Calculated properties

| Crystal | Case | Method | Remark | Result |
|---|---|---|---|---|
| SiHF3 adsorbed on Si-terminated C54-TiSi2(111) | - | optB88-vdW//rev-vdW-DF2 | the same calculation in rev-vdW-DF2 missed its lab check; a pose with a barely broken bond is lower; some starts fell apart, so it may be short-lived | E_ads (negative if bound) -0.25 eV; reaction energy to form it from the gases HF, SiH4 and H2 -4.32 eV |
| β-Si3N4(0001) with 6.0 F and 6.0 NH per nm² and adsorbed HfI4 | associative (non-dissociative) adsorption at 0.67 nm⁻² | HSE06-D3//r2SCAN+rVV10 | not checked against measurements | adsorption energy E_ads (negative = exothermic) -0.86 eV |
| H2S adsorbed on bare bixbyite In2O3(111) | coverage 0.56 per nm², intact | RPBE-D3//r2SCAN+rVV10 | not checked against measurements; at best metastable, as a reacted form is lower in r2SCAN+rVV10 | adsorption energy E_ads (negative = exothermic) -0.55 eV |
| B(NMe2)3 adsorbed on α-cristobalite SiO2(101) with 4.9 single silanols per nm² | associative (non-dissociative) adsorption at 0.61 nm⁻² | ωB97M-V//r2SCAN+rVV10 | the same calculation in r2SCAN+rVV10 missed its lab check | adsorption energy E_ads (negative = exothermic) -0.84 eV |
| trisilylamine adsorbed on hydroxylated bixbyite Y2O3(111), with 3.1 bridging OH per nm² | associative (non-dissociative) adsorption at 0.52 nm⁻² | r2SCAN+rVV10 | not checked against measurements | adsorption energy E_ads (negative = exothermic) -1.97 eV |
| C2H5SH adsorbed on bare Ir(111) | associative (non-dissociative) adsorption at 0.98 nm⁻² | vdW-DF2 | the same calculation in r2SCAN+rVV10 missed its lab check | adsorption energy E_ads (negative = exothermic) -1.01 eV |
| cyclo-CH2CH2CH2CH2CH2CH2 adsorbed on the N/Ti-terminated TiN(100) surface | - | RPBE//rev-vdW-DF2 | the same calculation in rev-vdW-DF2 missed its lab check | E_ads (negative if bound) 0.28 eV; formation energy relative to CH4(g) and H2(g) 5.00 eV |
| SiH4 adsorbed on W(110), with half a layer of O in threefold hollows (2×1) | coverage 0.88 per nm², intact | RPA@PBEsol//r2SCAN+rVV10 | not checked against measurements; at best metastable, as a reacted form is lower in r2SCAN+rVV10 | adsorption energy E_ads (negative = exothermic) -0.26 eV |
| SiH2Cl2 adsorbed on CH3-terminated Si(111), with one CH3 on each top Si atom | associative (non-dissociative) adsorption at 0.87 nm⁻² | r2SCAN+rVV10 | not checked against measurements | adsorption energy E_ads (negative = exothermic) -0.27 eV |
| HCOOH adsorbed on Ru(0001) precovered with 1.3 (EtCp) per nm² | 1.59 nm² cell | optB88-vdW//rev-vdW-DF2 | the same calculation in rev-vdW-DF2 missed its lab check on clean surfaces | E_ads (negative if bound) -0.80 eV |
| AlMe3 adsorbed on hydroxylated wurtzite ZnO(10-10), with 3.0 terminal OH, 3.0 bridging OH and 3.0 H2O per nm² | associative (non-dissociative) adsorption at 0.75 nm⁻² | RPA+rSE@PBEsol//r2SCAN+rVV10 | not checked against measurements; counts from the monomer, though the vapour can be largely dimers; a bond of the surface opens | adsorption energy E_ads (negative = exothermic) -1.50 eV |
| XeF2 adsorbed on hydroxylated monoclinic ZrO2(-111), with 4.5 bridging OH per nm² | coverage 0.75 per nm², intact | RPBE-D3//r2SCAN+rVV10 | not checked against measurements; at best metastable, as a reacted form is lower in r2SCAN+rVV10 | adsorption energy E_ads (negative = exothermic) -0.51 eV |
| Al/Rh-terminated RhAl(110) with adsorbed RhCl3 | - | RPBE//rev-vdW-DF2 | the same calculation in rev-vdW-DF2 missed its lab check; some starts fell apart, so it may be short-lived | E_ads (negative if bound) -3.01 eV; formation energy relative to Rh(s), HCl(g) and H2(g) -0.79 eV |
| SiH2Br2 adsorbed on bare Cu(111) | coverage 1.14 per nm², intact | r2SCAN+rVV10 | this method missed its lab check; at best metastable, as a reacted form is lower in r2SCAN+rVV10 | adsorption energy E_ads (negative = exothermic) -0.94 eV |
| NH2/Cl/Si0.5Ge0.5(100)-(2×1) with 1 ML Cl, i.e. one Cl per surface dimer atom | associative (non-dissociative) adsorption at 0.82 nm⁻² | ωB97M-V//r2SCAN+rVV10 | not checked against measurements; distant slab atoms move, so it may depend on the cell's size; one random arrangement of the alloy; at best metastable, as a reacted form is lower in r2SCAN+rVV10; a bond of the surface opens | adsorption energy E_ads (negative = exothermic) -2.10 eV |
| SiH2Cl2 adsorbed at the hydroxylated (001) surface of anatase TiO2, with a terminal OH density of 4.7 nm⁻² | associative (non-dissociative) adsorption at 0.78 nm⁻² | RPA+rSE@PBEsol//r2SCAN+rVV10 | not checked against measurements; probably bound too strongly, as single excitations are large; partly dissociated, with a bond stretched by over 18%; the real surface's reconstruction is left out | adsorption energy E_ads (negative = exothermic) -1.17 eV |